Calculated properties

LAK predicts that AsCV2 MAX phase (relaxed using the r2SCAN functional) has a ballistic conductance per area (across the (0001) plane) of 0.772 ×10¹⁵ S/m², a ballistic conductance per area (across the (10-10) plane) of 0.575 ×10¹⁵ S/m², a ballistic conductance per area (across the (11-20) plane) of 0.572 ×10¹⁵ S/m² and a ballistic conductance per area (across the (10-11) plane) of 0.584 ×10¹⁵ S/m².
PBEsol predicts that B2Ru5Ta3 (space group P4/mbm, no. 127) (relaxed using the r2SCAN functional) has a ballistic conductance per area (across the (001) plane) of 0.345 ×10¹⁵ S/m², a ballistic conductance per area (across the (100) plane) of 0.0506 ×10¹⁵ S/m², a ballistic conductance per area (across the (110) plane) of 0.0556 ×10¹⁵ S/m², a ballistic conductance per area (across the (101) plane) of 0.329 ×10¹⁵ S/m² and a ballistic conductance per area (across the (111) plane) of 0.315 ×10¹⁵ S/m².